Computed values

BeCdGeO4 (space group No. 82) was studied in DFT (r2SCAN), where its unit-cell parameter a equals 4.810 Å, its lattice constant c equals 7.259 Å, its density ρ equals 5.102 g/cm³, its average nearest-neighbor distance equals 1.727 Å and its mean nearest-neighbour (NN) distance of oxygen for a coordination number of 2 equals 1.689 Å.

Within DFT (PBEsol), Al8Sb5As3 (space group R3) is found to have a volume per atom of 24.2 Å3/atom.

Within DFT (PBEsol), LaAgOSe (space group No. 129) (+1% uniaxial strain along [001]) is found to have a volume per atom of 19.2 Å3/atom.

sodium platinum iodide (Na2PtI6) (space group No. 148) was studied in HSEsol, where its calculated band-gap energy equals 1.64 eV.